Calculated properties

orthorhombic La4GeTe3 in Cmmm by Ziman's formula (on r2SCAN's electron-phonon coupling, with PBEsol's spin-orbit correction) -> phonon-limited TCR at 300 K (r2SCAN, including any SOC correction) 0.347 % per K
orthorhombic Hf2ZrZnN in Cmcm by Ziman's formula (on r2SCAN's electron-phonon coupling, with PBEsol's spin-orbit correction) -> phonon-limited TCR at 300 K (r2SCAN, including any SOC correction) 0.369 % per K
Sc3Te2Se2 in C2/m by Ziman's formula (on r2SCAN's electron-phonon coupling, with PBEsol's spin-orbit correction) -> phonon-limited TCR at 300 K (r2SCAN, including any SOC correction) 0.362 % per K
hexagonal InHf3N2 in P63/mmc by Ziman's formula (on r2SCAN's electron-phonon coupling, with PBEsol's spin-orbit correction) -> phonon-limited TCR at 300 K (r2SCAN, including any SOC correction) 0.397 % per K
rhombohedral Pt3Ag5 in R-3m by Ziman's formula (on r2SCAN's electron-phonon coupling, with PBEsol's spin-orbit correction) -> phonon-limited TCR at 300 K (r2SCAN, including any SOC correction) 0.347 % per K
tetragonal AcGe2 in I41/amd by Ziman's formula (on r2SCAN's electron-phonon coupling, with PBEsol's spin-orbit correction) -> phonon-limited TCR at 300 K (r2SCAN, including any SOC correction) 0.346 % per K
orthorhombic CaLaSn2 in Amm2 by Ziman's formula (on r2SCAN's electron-phonon coupling, with PBEsol's spin-orbit correction) -> phonon-limited TCR at 300 K (r2SCAN, including any SOC correction) 0.348 % per K
Hf2ZrC2 in R-3m by Ziman's formula (on r2SCAN's electron-phonon coupling, with PBEsol's spin-orbit correction) -> phonon-limited TCR at 300 K (r2SCAN, including any SOC correction) 0.414 % per K
cubic Ta3Sb in Pm-3n by Ziman's formula (on r2SCAN's electron-phonon coupling, with PBEsol's spin-orbit correction) -> phonon-limited TCR at 300 K (r2SCAN, including any SOC correction) 0.355 % per K
LiPt in P-6m2 by Ziman's formula (on r2SCAN's electron-phonon coupling, with PBEsol's spin-orbit correction) -> phonon-limited TCR at 300 K (r2SCAN, including any SOC correction) 0.362 % per K
La3SnC in Pm-3m by Ziman's formula (on r2SCAN's electron-phonon coupling, with PBEsol's spin-orbit correction) -> phonon-limited TCR at 300 K (r2SCAN, including any SOC correction) 0.362 % per K
orthorhombic CaRhSn2 in Cmcm by Ziman's formula (on r2SCAN's electron-phonon coupling, with PBEsol's spin-orbit correction) -> phonon-limited TCR at 300 K (r2SCAN, including any SOC correction) 0.351 % per K
InZr4Te8 in P-3m1, spin-orbit: if heavy by Ziman's formula (on r2SCAN's electron-phonon coupling, with PBEsol's spin-orbit correction) -> phonon-limited TCR at 300 K (r2SCAN, including any SOC correction) 0.345 % per K
orthorhombic TaNbMo in Fmm2 by Ziman's formula (on r2SCAN's electron-phonon coupling, with PBEsol's spin-orbit correction) -> phonon-limited TCR at 300 K (r2SCAN, including any SOC correction) 0.366 % per K
hexagonal CaPtP in P-6m2 by Ziman's formula (on r2SCAN's electron-phonon coupling, with PBEsol's spin-orbit correction) -> phonon-limited TCR at 300 K (r2SCAN, including any SOC correction) 0.364 % per K
tetragonal Hf4WN4 in I4/m by Ziman's formula (on r2SCAN's electron-phonon coupling, with PBEsol's spin-orbit correction) -> phonon-limited TCR at 300 K (r2SCAN, including any SOC correction) 0.399 % per K
orthorhombic SrIrIn4 in Pmma by Ziman's formula (on r2SCAN's electron-phonon coupling, with PBEsol's spin-orbit correction) -> phonon-limited TCR at 300 K (r2SCAN, including any SOC correction) 0.345 % per K
Ta2Se in P4/nmm by Ziman's formula (on r2SCAN's electron-phonon coupling, with PBEsol's spin-orbit correction) -> phonon-limited TCR at 300 K (r2SCAN, including any SOC correction) 0.351 % per K
Hf3AlC2 MAX phase in P63/mmc by Ziman's formula (on r2SCAN's electron-phonon coupling, with PBEsol's spin-orbit correction) -> phonon-limited TCR at 300 K (r2SCAN, including any SOC correction) 0.393 % per K
orthorhombic W3B2 in Cmmm, spin-orbit: if heavy by Ziman's formula (on r2SCAN's electron-phonon coupling, with PBEsol's spin-orbit correction) -> phonon-limited TCR at 300 K (r2SCAN, including any SOC correction) 0.384 % per K
orthorhombic BaAuSn in Imm2 by Ziman's formula (on r2SCAN's electron-phonon coupling, with PBEsol's spin-orbit correction) -> phonon-limited TCR at 300 K (r2SCAN, including any SOC correction) 0.343 % per K
orthorhombic VW3 in Immm, spin-orbit: if heavy by Ziman's formula (on r2SCAN's electron-phonon coupling, with PBEsol's spin-orbit correction) -> phonon-limited TCR at 300 K (r2SCAN, including any SOC correction) 0.385 % per K
LiPd8Sb2 in Immm by Ziman's formula (on r2SCAN's electron-phonon coupling, with PBEsol's spin-orbit correction) -> phonon-limited TCR at 300 K (r2SCAN, including any SOC correction) 0.349 % per K
tetragonal MgHf3N4 in I4/mmm, spin-orbit: if heavy by Ziman's formula (on r2SCAN's electron-phonon coupling, with PBEsol's spin-orbit correction) -> phonon-limited TCR at 300 K (r2SCAN, including any SOC correction) 0.430 % per K